Computed values

NiSi in Pnma, randomly placed W atoms on Ni sites, 6.2 per 100 lattice sites, or 12% of the Ni sites | PBEsol (remark: a cell changed shape, which a film might not allow) | minimum W–W nearest-neighbor distance 2.53 angstrom | d$_{min}$(W–Ni) 2.59 angstrom | d$_{min}$(W–Si) 2.37 angstrom | minimum Ni–Ni nearest-neighbor distance 2.48 angstrom | d$_{min}$(Ni–Si) 2.20 angstrom | minimum Si–Si nearest-neighbor distance 2.41 angstrom